HfO2 in the amorphous state, reaction Hf-O + H2 → Hf-H + H-O of one molecule with one Hf-O bond, at one 1.91 Å bond picked for a low product, with the attacked Hf bonded to 6 O, and the leaving O to 2 Hf at an angle of 140° to the bond, with the molecule beside it, before it reacts | r²SCAN+rVV10 (remark: a learned potential made the glass; other bonds change too) | net charge on the attacked Hf by Bader partitioning: 2.62 e | Bader charge q(O) of the leaving atom: -1.21 e | Bader charge q of the attacking H from the incoming molecule: -0.08 e | net Bader charge on the transferring H: 0.06 e
amorphous HfSiO4, reaction Hf-O + H2 → Hf-H + H-O of one molecule with one Hf-O bond, at one 2.1 Å bond picked for a low transition state, with the attacked Hf bonded to 5 O, and the leaving O to 3 Hf at angles of 97° and 108° to the bond, at the transition state | r²SCAN+rVV10 (remark: a learned potential made the glass; the attacked bond doesn't fully break) | net charge on the attacked Hf by Bader partitioning: 2.55 e | Bader charge q(O) of the leaving atom: -1.31 e | Bader charge q of the attacking H from the incoming molecule: -0.51 e | net Bader charge on the transferring H: 0.56 e
amorphous Hf2Si2O5N2, reaction Hf-N + HF → Hf-F + H-N of one molecule with one Hf-N bond, at one 2.33 Å bond picked for a low transition state, with the attacked Hf bonded to 3 N and 2 O, and the leaving N to 2 Si and 2 Hf at angles of 85°, 87° and 141° to the bond, in the product | r²SCAN+rVV10 (remark: a learned potential made the glass; other bonds change too; the molecule falls apart with no barrier; the attacked bond doesn't fully break) | net charge on the attacked Hf by Bader partitioning: 2.51 e | Bader charge q(N) of the leaving atom: -2.02 e | q_Bader(F of the molecule): -0.80 e | net Bader charge on the transferring H: 0.48 e